Calculated properties

1. C14H14I6Sn in Cc: B3PW91 theoretical direct band gap 1.781 eV
2. monoclinic NbSn$_2$Se$_6$ in C2/m, pressure: 1.5 GPa: rev-vdW-DF2 DOS near E$_F$ (about ±0.2 eV) 0.300 states/eV per atom
3. orthorhombic CuC$_2$N$_3$ in Cmcm: DD-r²SCANH theoretical energy band gap 4.24 eV
4. Mg3PdAu5Zn3 in Imm2, +1% uniaxial strain along [100]: HSEsol theoretical energy band gap 0.00 eV
5. LiNbO3-type MgTiO3 in R3c: HLE16 directionally averaged hole effective mass (harmonic mean) 2.562 m0
6. tetragonal IrSe$_2$ in P4$_2$/mnm: r²SCAN DOS near E$_F$ (about ±0.2 eV) 1.128 states/eV per atom
7. orthorhombic RuNi$_3$Cu$_4$ in Cmm2: HSE DOS near E$_F$ (about ±0.2 eV) 0.347 states/eV per atom, electron spin polarization in an energy window around E$_F$ -33.93 %, largest single-site spin moment (m$_{max}$) 1.588 μB
8. Ta2Au2C in R-3m: MACE-MPA-0 (machine-learned potential) ΔH$_f$ -0.37 eV atom⁻¹
9. monoclinic BaLaNiSbO$_6$ in Cm, using the BaLaNiBiO$_6$ cell parameters: GAM theoretical energy band gap 0.55 eV
10. tetragonal Rh$_3$Ni$_3$Ru$_2$Al$_8$ in P4/mmm: r²SCAN+SOC DOS near E$_F$ (about ±0.4 eV) 0.328 states/eV per atom
11. fcc Ar in Fm-3m: rVV10 energy at which optical absorption first reaches 10 per micrometre 8.966 eV, reflectivity at 589 nm 3.247 %, optical constant n at 589 nm 1.440, extinction coefficient at 589 nm 0.000, optical constant n at 193 nm 1.534, extinction coefficient at 193 nm 0.000; vs measured: refractive index = 1.291 (solid, at 589 nm, 20 K)
12. tetragonal MgCoSn in P4/nmm: GGA-PBEsol DOS near E$_F$ (about ±0.2 eV) 0.727 states/eV per atom, electron spin polarization in an energy window around E$_F$ 9.30 %, Hill shear modulus 25.66 GPa, Young's modulus E in the Hill approximation 69.21 GPa, single-crystal elastic constant C11 131.9 GPa, single-crystal elastic constant C12 28.03 GPa
13. InPS2Se2 in P1: RPA@r²SCAN (remark: doubtful: it includes the strain energy of another functional's geometry) ΔH$_f$ -0.44 eV atom⁻¹
14. tetragonal K$_3$Na$_2$AuO$_2$Te in P-4m2, (001)-plane biaxial strain: +2%, cell clamped out of plane: r²SCAN+D4 directionally averaged hole effective mass (harmonic mean) 1.644 m0, ΔE vs. the undeformed cell 3.994 meV per atom, average in-plane stress (tensile positive) 1.145 GPa
15. rhombohedral CrSbF$_6$ in R-3: HSE (remark: doubtful: it relaxed to a cell whose proportions differ from the given one's by over 8%) net spin moment 0.38 μB/atom
16. orthorhombic RhSn in Pnma: r²SCAN DOS near E$_F$ (about ±0.2 eV) 0.400 states/eV per atom